DFT results

cubic VAu3Te4 (#215) by PET-MAD-S 1.6 (machine-learned potential) => frequency of the lowest Γ-point optical mode (negative values denote imaginary frequencies) 25.74 cm⁻¹
Rh2Pt (Immm) by DFT-PBEsol => frequency of the lowest Γ-point optical mode (negative values denote imaginary frequencies) 130.2 cm⁻¹, electron-phonon interaction constant lambda 0.406, electron MFP at 300 K 6.552 nm
cubic MoNaCs2F6 (#225) by DFT-HSE06 => frequency of the lowest Γ-point optical mode (negative values denote imaginary frequencies) 71.33 cm⁻¹
tetragonal PbTa2 (#139) by DFT-PBEsol => frequency of the lowest Γ-point optical mode (negative values denote imaginary frequencies) 119.8 cm⁻¹
hexagonal Al2CuAgO4 (#187), (0001) plane strained biaxially by -1.2% by DFT-r2SCAN => frequency of the lowest Γ-point optical mode (negative values denote imaginary frequencies) 63.55 cm⁻¹, mean electronic dielectric constant ε_∞ 5.363, mean long-wavelength refractive index 2.316, optical anisotropy Δn (n_e − n_o) -0.219
Ga2B2N2SbAs (Cm) by PET-OMat-S (machine-learned potential) => frequency of the lowest Γ-point optical mode (negative values denote imaginary frequencies) 93.21 cm⁻¹
monoclinic PbTa2O6 (lead metatantalate) (#12) by DFT-HSE06 => frequency of the lowest Γ-point optical mode (negative values denote imaginary frequencies) 38.26 cm⁻¹
monoclinic Na4H2O2BrCl (#6), ε = -3% along [010], all other strain components zero by CAM-B3LYP => frequency of the lowest Γ-point optical mode (negative values denote imaginary frequencies) 68.94 cm⁻¹